DFT results

A F-for-O substitution neighboring a Si-for-Zr substitution in monoclinic ZrO2 [P2_1/c, monoclinic] (net charge +1, oxygen site of coordination number 3, defect symmetry C1) was studied in RPBE at r2SCAN's lattice, where its mean separation of the defect's silicon atom from 3 neighbouring oxygen atoms equals 1.758 Å and its mean separation of the defect's fluorine atom from 2 neighbouring zirconium atoms equals 2.216 Å.